Simulation summary

Formula; Symmetry; Case; Method; Remark; Formation enthalpy [eV]
Ba2Sr3In5Sn; P-6m2; neutral In-on-Sr antisite defect (5-fold site), 33-atom supercell, referenced to the pure elements; PET-OMAD-S (machine-learned potential); -; 0.94
Sc3Pd2In4; P-6; neutral Sc-on-Pd antisite (next to 3 In and 6 Sc), 27-atom cell, from the pure elements; r2SCAN; -; 3.03
ordered MoS1.75Te0.25; Cm; neutral Te-on-S antisite defect (site 5 of 7), 24-atom supercell, referenced to the pure elements; optB88-vdW; doubtful: it includes the strain energy of another functional's geometry; 1.39
Pb3Cd3S5Se; P1; neutral Cd-on-Pb antisite defect (site 2 of 3), 24-atom supercell, referenced to the pure elements; r2SCAN; -; 0.02
Ca9In4N; P-1; neutral vacancy on the In sublattice, 28-atom supercell, referenced to the pure elements; r2SCAN; -; 1.50
Zr3Nb5C4N4; P1; neutral Zr vacancy (next to 4 C and 2 N), 32-atom cell, from the pure elements; HSE06; doubtful: it includes the strain energy of another functional's geometry; 5.76
Sr2Pt4Zn3In; P-4m2; neutral Sr-on-Pt antisite defect (site 1 of 3), 30-atom supercell, referenced to the pure elements; HSE06; doubtful: it includes the strain energy of another functional's geometry; 2.79
Y2Zn4GaAl3; P-4m2; neutral Ga-on-Al antisite defect (4-fold site), 30-atom supercell, referenced to the pure elements; PBEsol; -; -0.03